Computed values

| Crystal | Case | Theory | Remark | Result |
|---|---|---|---|---|
| the reaction CH2CC* → CHCC* + H* on Cu(111) | - | optB88-vdW//rev-vdW-DF2 | not checked against measurements | reaction energy with each species adsorbed separately 0.81 eV |
| the reaction CH3CH(CH3)NH2* → CH3CH(CH3)NH* + H* on Al/Ni-terminated NiAl(110) | - | optB88-vdW//rev-vdW-DF2 | not checked against measurements | reaction energy with each species adsorbed separately 0.17 eV |
| Ta(NH₂)I* → TaI* + NH₂* on the N-terminated ε-TaN(101̄1) surface | - | rev-vdW-DF2 | this method puts whole depositions too far uphill | reaction energy with each species adsorbed separately -0.05 eV |
| reaction Ti(N(CH3)2)2Cl2* → Ti(CH3NCH2)(N(CH3)2)Cl2* + H* on Al-terminated Al3Ti(110) | - | RPBE//rev-vdW-DF2 | this method puts whole depositions too far uphill | reaction energy with each species adsorbed separately 0.61 eV |
| fluorinated monoclinic ZrO2(-111), with 18.0 F per nm² | etch step *ZrF4 + *O + HF(g) + H2O(g) → *ZrF4-F + *O-H + H2O(g) (HF splitting its H-F bond over ZrF4 and O, with H2O as the proton's relay), at a site with one Zr that starts bonded to O at 1.97, O at 1.99, O at 2.24, F at 2.02, F at 2.07, F at 2.16 and F at 2.36 Å, 1.33 nm² cell | HSE06-D3(BJ)//r2SCAN+rVV10 | not checked against measurements; an adsorbed atom ends beneath the surface; other bonds change too; the surface is metastable, as it has a lower form | energy of the separated products relative to the separated reactants for the best site found 0.19 eV |
| amorphous SiOₓ with x = 1.75 (modelled as Si40O70) | reaction Si-O + NH3 → Si-NH2 + H-O of one molecule with one Si-O bond, at one 1.63 Å bond picked as typical, with the attacked Si bonded to 3 O and 1 Si, and the leaving O to 2 Si at an angle of 147° to the bond | r2SCAN+rVV10 | this method missed its lab check on reaction energies; the glass is a bond-switching model; other bonds change too; the attacked bond doesn't fully break | overall reaction energy from the free gas molecule and guest-free glass to the product (negative if downhill) 1.06 eV |
| H₂O* + I* → HI* + OH* on W(110) | - | RPBE//rev-vdW-DF2 | not checked against measurements | reaction energy with each species adsorbed separately 1.26 eV |
| surface reaction PF₃* → PF₂* + F* on the Ni-terminated δ-Ni₂Si(100) surface (axes b < a < c) | - | RPBE//rev-vdW-DF2 | not checked against measurements | reaction energy with each species adsorbed separately 0.06 eV |
| H-free amorphous silicon oxycarbide with 9 at.% C (Si₄₂C₁₀O₆₄ model) | reaction Si-O + NH3 → Si-NH2 + H-O of one molecule with one Si-O bond, at one 1.66 Å bond picked as typical, with the attacked Si bonded to 3 O and 1 C, and the leaving O to 2 Si at an angle of 129° to the bond | r2SCAN on r2SCAN+rVV10 geometries | the same calculation in r2SCAN+rVV10 missed its lab check on reaction energies; the glass is a bond-switching model | overall reaction energy from the free gas molecule and guest-free glass to the product (negative if downhill) 1.20 eV |
| Rh(C₂H₄)* → Rh* + C₂H₄* on the Rh(111) surface | - | rev-vdW-DF2 | this method puts whole depositions too far uphill | reaction energy with each species adsorbed separately 0.35 eV |
| the reaction H2* → 2 H* on Mo(110) precovered with 1.8 CH2CHCH2 per nm² | 1.12 nm² cell | r2SCAN+rVV10//rev-vdW-DF2 | not checked against measurements | reaction energy with each species adsorbed separately -1.23 eV |
| wz-CoO(0001) with 5.7 bridging OH nm⁻², as a model of the native oxide on cobalt | reaction Hf(OiPr)4 → Hf(OiPr)3* + OiPr* (Hf(OiPr)4 = tetraisopropoxohafnium), 1.40 nm² cell | optB88-vdW//r2SCAN+rVV10 | not checked against measurements; this method nearly closes the oxide's gap | ΔE_rxn (separated reactants → adsorbed products) -2.57 eV |
| Ru(0001) surface reaction step Al(CH₃)₃(s) + RuCl₄(s) → Al(CH₃)₃Cl(s) + RuCl₃(s), with (s) denoting an adsorbed surface species | - | r2SCAN+rVV10//rev-vdW-DF2 | this method puts whole depositions too far uphill; a bond is so stretched that an adsorbate may be little more than its pieces | reaction energy with each species adsorbed separately -0.16 eV |
| elementary step MoO₂(NH)Br₂* → MoO₂(NH)Br* + Br* on β-Mo₂N(001) (Mo/N termination) | - | optB88-vdW//rev-vdW-DF2 | this method puts whole depositions too far uphill; the program warned about an electronic state | reaction energy with each species adsorbed separately -1.34 eV |
| otherwise H-covered Si0.75Ge0.25(001)-2×1, strained to the lattice of Si (−1.0%) | reaction Cl* + H* → HCl(g) (recombinative desorption) at the two atoms of one dimer (Si-Cl and Ge-H), 2.36 nm² cell | ωB97M-V//r2SCAN+rVV10 with a CCSD(T) cluster correction | not checked against measurements; one random arrangement of the alloy | reaction energy to the separated products 2.66 eV |
| the reaction Al(CH3CH(CH2)CH3)(Cp)* → Al(Cp)* + CH3CH(CH2)CH3* on Al/Rh-terminated RhAl(110) | - | rev-vdW-DF2 | this method puts whole depositions too far uphill | reaction energy with each species adsorbed separately 0.15 eV |